Crystal & Symmetry & Case & Method & Plasma frequency of the conduction electrons [eV] \\
\hline
SrY$_{2}$O$_{2}$ & I4/mmm, tetragonal & wavelength: 1550, thickness: 10 & PBEsol, from the optical spectrum & 2.57 \\
NaCd$_{2}$ & P6/mmm, hexagonal & - & r2SCAN+rVV10, from the optical spectrum & 7.09 \\